Simulation summary

formula & symmetry & functional & result \\
\hline
Zr₃Ir₂CuAl₃ & No. 189 & r2SCAN meta-GGA & volume-normalized absorption cross section of a small nanosphere in water (400–700 nm) 13 μm²/μm³; volume-normalized absorption cross section of a small nanosphere in water (700–1350 nm) 3.7 μm²/μm³ \\
Sc3Ag2Al4 & C2/m & r2SCAN meta-GGA & unscreened free-electron (Drude) plasma energy 3.63 eV; lowest bare plasma energy over all polarisations 3.14 eV; energy of the lowest plasmon mode 13.34 eV; plasmonic FOM (−Re ε/Im ε) at 633 nm 0.20; opaque-surface solar absorptance α_sol 43 %; luminous transmittance T_lum for a 10 nm thin film 35 % \\